First-principles data

HSE06 predicts that Ba₂OsH₆ in Fm-3m has a calculated energy band gap of 3.11 eV.